Task: estimate the r2SCAN result for intermetallic BaTaAu4Al4 [No. 99].
Answer: density of states within about 0.2 eV of the Fermi level 0.486 states/eV per atom

Q: What does PBEsol give for intermetallic Fe5Ni [No. 65] (uniaxial strain ε = -1% along [100])?
A: The computed band gap is 0.00 eV.

Task: estimate the PET-OMAD-S (machine-learned potential) result for bismuth indium hydride (BiInH6) [No. 225].
Answer: volume 16.0 Å³ per atom

Task: estimate the r2SCAN result for BaPbSn2O6 [P4/mmm].
Answer: volume 13.9 Å³ per atom

Q: What does LDA give for CaCdSi2O6 [C2/c]?
A: The static permittivity is 9.0.

Task: estimate the MACE-MPA-0 (machine-learned potential) result for Rh3Pb2Te2 [R-3m] (remark: without LO-TO splitting).
Answer: top optical phonon 202 cm⁻¹

Task: estimate the PBEsol result for TaNbRu2Co2 [Imm2].
Answer: volume 13.7 Å³ per atom

Q: What does EAM (force field) give for intermetallic Fe2Ni3 [No. 166]?
A: The bulk modulus is 187 GPa.